First-principles data

aqueous acid–base equilibrium [InCl₃(H₂O)₃] ⇌ H⁺ + [InCl₃(OH)(H₂O)₂]⁻ by ωB97M-V/SMD//B3LYP-D4 with 12 explicit outer waters plus a DLPNO-CCSD(T) correction found without them (remark: the same calculation in ωB97M-V/SMD missed its lab check; the method's mean absolute error on like measurements is 1.9 log units) -> pKa at 25 °C 4.9
aqueous-phase deprotonation step [Cu(OH)₂(H₂O)₃] → [Cu(OH)₃(H₂O)]⁻ + H₂O + H⁺ by r2SCAN-D4/SMD//B3LYP-D4 with no outer waters and a literature proton hydration energy (remark: the same calculation in ωB97M-V/SMD missed its lab check; the method's mean absolute error on like measurements is 4.0 log units) -> pKa at 25 °C 10.1